Computed values

Within rMS-RPBEl, a sheet of CaMgSbI [R-3m] (2 layers) is found to have an electron band mass of 0.26 m₀.
Hf3S5Te [P31m] was studied in HSE12, where its electron band mass equals 0.56 m₀.
Within DFT-LDA, NaH2I [P2_1/m] is found to have an electron band mass of 0.48 m₀.
A nanosheet of HgCa2Br6 [C2/m] (1 monolayer) was studied in r2SCAN+D3(BJ)-ATM, where its electron band mass equals 0.86 m₀.
Within DFT-LDA, a nanosheet of Mo2S3Te [C2/m] (1 monolayer) is found to have an electron band mass of 0.57 m₀.
Bi2Cu2O2SSe [P4mm] was studied in DFT-LDA (remark: doubtful: the gap is so narrow that the bands may be inverted), where its electron band mass equals 0.15 m₀.
MgAs2 [Pna2_1] was studied in r2SCAN meta-GGA, where its electron band mass equals 0.47 m₀.
LiRbBr2 [Immm] was studied in GGA-PBEsol, where its electron band mass equals 0.36 m₀.
Nb2Lu5LaO14 [C2/m] was studied in r2SCAN meta-GGA (remark: doubtful), where its electron band mass equals 2.11 m₀.
Al2AsN [Cm] was studied in DFT-LDA, where its electron band mass equals 0.20 m₀.
MnC2O6 [R-3] was studied in rVV10 (remark: doubtful), where its electron band mass equals 1.63 m₀.
A nanosheet of InScTe3 [Cmc2_1] (1 monolayer) was studied in r2SCAN meta-GGA, where its electron band mass equals 0.32 m₀.